Computed values

When a Cd dopant on an In site in Ir3In [Pm-3m, #221] (substituted fraction x = 1/8) is calculated with BLYP (remark: doubtful: it includes the strain energy of another functional's geometry), the ΔE_sub is 0.36 eV. Experiment gives SiO2 (amorphous) an ionisation energy of 9.4 eV. We ran DFT (PBE) on the (001) surface of stishovite (SiO2) [P42/mnm] (6.7 Å film) and found that its IP is 6.93 eV. When the (010) surface of BaSnS2 [P21/c, #14] (12.0 Å slab) is calculated with DFT (PBEsol), the mean nearest-neighbour distance is 2.684 angstrom, the geometric slab thickness excluding atomic radii is 9.096 angstrom and the minimum nearest-neighbour distance is 2.524 angstrom. We ran PBE+D3(BJ) on an I dopant on a Se site (site 1 of 2) in Al4TeSe2S [P3m1, #156] (substituted fraction x = 1/8) and found that its a-axis lattice constant is 3.792 angstrom, its c-axis lattice parameter is 16.35 angstrom, its avg. dopant–NN distance (3 neighbors) is 2.856 angstrom and its lattice volume change on a per-atom basis is 1.388 %.